Calculated properties

Task: estimate the r²SCAN result for InGaZnO4 (R3m) with Al on 4% of the In sites (4.9×10²⁰ cm⁻³) (crystal with Ga and Zn in separate layers, periodic array of neutral dopants, at the undoped r2SCAN lattice, no spin-orbit coupling) (remark: not checked against measurements).
Answer: doped-to-undoped conduction band velocity ratio at the filling level for one electron per dopant, corrected for supercell band folding 0.99, unfolded CB spectral weight at E$_F$ assuming 1 e⁻ per dopant 99 %, relative Al weight in conduction-band states at the one-electron-per-dopant filling level 0.3 % and projected weight of the undoped conduction band on the atom to be replaced, at the level one electron per dopant would reach 1.2 %

Q: What does r²SCAN give for InGaZnO4 (R3m) with Si on 6.25% of the Zn sites (7.7×10²⁰ cm⁻³) (crystal with Ga and Zn in separate layers, periodic array of neutral dopants, at the undoped r2SCAN lattice, site symmetry m, no spin-orbit coupling) (remark: not checked against measurements)?
A: The band velocity renormalization v/v$_{undoped}$ at the Fermi surface (corrected for Brillouin-zone folding) is 1, the Bloch character of the unfolded band at the Fermi energy is 98 %, the Si-derived fraction of the band at the Fermi level E$_F$ is 0.2 % and the wavefunction weight of the undoped band on the replaced atom at k$_F$ is 0.5 %.

Q: What does LAK on r²SCAN geometries give for β-Ga$_2$O$_3$ (C2/m) with substitutional In_Ga at a concentration of 1.6×10²¹ cm⁻³ (4.17% of Ga sites) (periodic array of neutral dopants, site beside 6 O, at the undoped r2SCAN lattice, site symmetry m, no spin-orbit coupling) (remark: not checked against measurements)?
A: The doped-to-undoped conduction band velocity ratio at the filling level for one electron per dopant, corrected for supercell band folding is 1, the unfolded CB spectral weight at E$_F$ assuming 1 e⁻ per dopant is 99 %, the relative In weight in conduction-band states at the one-electron-per-dopant filling level is 3.0 % and the projected weight of the undoped conduction band on the atom to be replaced, at the level one electron per dopant would reach is 2.1 %.

Task: estimate the HSE06 on r²SCAN geometries result for 4H-SiC (P63mc) with P on 2.08% of the C sites (1.0×10²¹ cm⁻³) (periodic array of neutral dopants, site beside 4 Si (hexagonal), at the undoped r2SCAN lattice, site symmetry 3m, no spin-orbit coupling) (remark: not checked against measurements; another form is close in energy, and other methods may prefer it).
Answer: band velocity renormalization v/v$_{undoped}$ at the Fermi surface (corrected for Brillouin-zone folding) 0.98, Bloch character of the unfolded band at the Fermi energy 97 %, P-derived fraction of the band at the Fermi level E$_F$ 2.7 % and wavefunction weight of the undoped band on the replaced atom at k$_F$ 0.4 %